PET-OMat-S (machine-learned potential) run on LaCoInGaBi (Pmm2, No. 25), 2 + 2 superlattice finished: ΔE_f = -0.39 eV atom⁻¹
GGA-PBEsol run on CsCu₂Cl₂I (P2₁/m, No. 11) finished: ΔE_f = -0.97 eV atom⁻¹
WC run on CaLaCu₂Si₂Ge₂ (Cm, No. 8), 2 + 2 superlattice (remark: doubtful: it includes the strain energy of another functional's geometry) finished: ΔE_f = -0.53 eV atom⁻¹
mBEEF run on titanium palladium silicide (TiPdSi) (Pnma, No. 62) (remark: doubtful: it includes the strain energy of another functional's geometry) finished: ΔE_f = -0.90 eV atom⁻¹
r²SCAN run on Pd₅Sn intermetallic (Cmmm, No. 65) finished: ΔE_f = -0.35 eV atom⁻¹
vdW-DF run on TiIr₅ intermetallic (Cmmm, No. 65) (remark: doubtful: it includes the strain energy of another functional's geometry) finished: ΔE_f = -0.43 eV atom⁻¹
PET-OMat-S (machine-learned potential) run on NbAlCo₄ intermetallic (Pmma, No. 51), 2 + 2 superlattice finished: ΔE_f = -0.18 eV atom⁻¹
rev-vdW-DF2 run on LuScH₂Br₄ (P-3m1, No. 164), 2 + 2 superlattice finished: ΔE_f = -1.61 eV atom⁻¹
GGA-PBEsol run on tantalum niobium gallium carbide (TaNbGaC) (Pm, No. 6), 1 + 1 superlattice finished: ΔE_f = -0.60 eV atom⁻¹
r2SCAN+rVV10 run on CsBiS2 (R3m) (remark: doubtful: it includes the strain energy of another functional's geometry) finished: ΔE_f = -0.96 eV atom⁻¹
PET-OMat-S (machine-learned potential) run on LaCoGe₂Si (I4mm, No. 107) finished: ΔE_f = -0.62 eV atom⁻¹
AM05 run on SrRhNiBiSb (Pma2, No. 28), 2 + 2 superlattice (remark: doubtful: it includes the strain energy of another functional's geometry) finished: ΔE_f = -0.44 eV atom⁻¹
r2SCAN+D3(BJ) run on indium aluminum selenide (InAlSe₃) (R3m, No. 160) finished: ΔE_f = -0.82 eV atom⁻¹
MACE-MPA-0 (machine-learned potential) run on NiAl₂ intermetallic (Fm-3m, No. 225) finished: ΔE_f = -0.46 eV atom⁻¹
HSE run on Pt₂Pd₂Fe₃Co₃ intermetallic (Pmm2, No. 25), 1 + 1 superlattice (remark: doubtful: it includes the strain energy of another functional's geometry) finished: ΔE_f = -0.26 eV atom⁻¹
GGA-PBEsol run on ScTi₂Co intermetallic (P2₁/m, No. 11) finished: ΔE_f = -0.19 eV atom⁻¹
SevenNet-l3i5 (machine-learned potential) run on SrCaRh2O2 (P-4m2), 1 + 1 superlattice finished: ΔE_f = -1.16 eV atom⁻¹
r²SCAN run on Rh₂PtTi₂Al₂ intermetallic (R3m, No. 160), 1 + 1 superlattice finished: ΔE_f = -0.99 eV atom⁻¹
HSE run on LiMgYAg intermetallic (F-43m, No. 216), 1 + 1 superlattice finished: ΔE_f = -0.06 eV atom⁻¹
GGA-PBEsol run on Cs3CuAgI (P4/mmm), 1 + 1 superlattice finished: ΔE_f = -0.31 eV atom⁻¹
r²SCAN run on scandium titanium gallium germanide (Sc₂Ti₂GaGe) (P4/nmm, No. 129), 2 + 2 superlattice finished: ΔE_f = -0.65 eV atom⁻¹
PET-MAD-S 1.6 (machine-learned potential) run on silver copper bromide (AgCu₂Br₄) (P-42m, No. 111) finished: ΔE_f = -0.52 eV atom⁻¹
GGA-PBEsol run on TiRh4Zn2Al (P4/mmm) finished: ΔE_f = -0.80 eV atom⁻¹
HSE run on AuIn intermetallic (P6₃/mmc, No. 194) finished: ΔE_f = -0.24 eV atom⁻¹ [observed: AuIn (phase not stated): formation enthalpy -10.8 kcal/mol (298.15 K)]
HSE run on ordered Sr₀.₅Ca₀.₅O (R-3m, No. 166), 2 + 2 superlattice finished: ΔE_f = -2.89 eV atom⁻¹
HSE run on NiRuAl₃ intermetallic (Cmme, No. 67), 2 + 2 superlattice finished: ΔE_f = -0.73 eV atom⁻¹
AM05 run on BaCaAu6Ga2 (P4mm), 1 + 1 superlattice (remark: doubtful: it includes the strain energy of another functional's geometry) finished: ΔE_f = -0.43 eV atom⁻¹
MACE-MPA-0 (machine-learned potential) run on Ba₂La₄FeCo intermetallic (R3m, No. 160), 2 + 2 superlattice finished: ΔE_f = 0.04 eV atom⁻¹
r²SCAN run on hafnium indium gallium carbide (Hf₄InGaC₂) (R-3m, No. 166), 2 + 2 superlattice finished: ΔE_f = -0.83 eV atom⁻¹
PET-OMAD-S (machine-learned potential) run on CdHgS2 (R-3m) finished: ΔE_f = -0.30 eV atom⁻¹
optPBE-vdW run on CaAu₂Sn₂ intermetallic (C2/m, No. 12) (remark: doubtful: it includes the strain energy of another functional's geometry) finished: ΔE_f = -0.46 eV atom⁻¹
optB86b-vdW run on Ba2Mg4CoPt (C2/m), 2 + 2 superlattice (remark: doubtful: it includes the strain energy of another functional's geometry) finished: ΔE_f = -0.24 eV atom⁻¹